1. 3C-carborundum (F$\bar{4}$3m), complex of a carbon-on-silicon antisite and an oxygen dopant on a carbon site, 3C polytype, charge +1, spin 1/2, about C3v symmetry, nucleus: C with 4 Si at 1.88 to 1.89 Å, 4.4 Å from the atom with the most spin, mean of 3 alike: PBEsol on HSE06 geometries A$_{iso}$(¹³C) 24.4 MHz, axial component b of the carbon-13 hyperfine tensor (A∥ = a + 2b) 0.69 MHz, spin density integrated over the atom's Voronoi cell 0.011 electrons
2. C (Fd-3m), Be on C's site next to N on C's site, charge +1, spin 1, about C3v symmetry, nucleus: C with 3 C at 1.49 to 1.51 Å and 1 Be at 1.71 Å, with the most spin, mean of 3 alike: DD-PBE0 on HSE06 geometries A$_{iso}$(¹³C) 24.0 MHz, axial component b of the carbon-13 hyperfine tensor (A∥ = a + 2b) 15.6 MHz, spin density integrated over the atom's Voronoi cell 0.253 electrons